Simulation summary

When hexagonal WC in P-6m2 (-1.5% biaxial strain in the (0001) plane) is calculated with PET-OMAD-S (machine-learned potential), the E(ε) − E(0) is 11.03 meV/atom and the average in-plane stress (tensile positive) is -11.70 GPa.
We ran PBEsol+U on Pb2BiTaO6 in No. 123 and found that its electronic density of states at the Fermi level N(EF) is 0.194 states/eV per atom.